DFT results

[r²SCAN] VZrTe4, freestanding sheet: work function Φ = 5.22 eV